Calculated properties

## CF2 adsorbed on α-cristobalite SiO2(101) with 4.9 single silanols per nm², coverage 0.61 per nm², reacted: CHOF2 (with OH from the surface, on Si)
rev-vdW-DF2//r2SCAN+rVV10 results
remark: the same calculation in r2SCAN+rVV10 missed its lab check; other products may be lower
reactive adsorption energy from the gas (negative if exothermic): -1.56 eV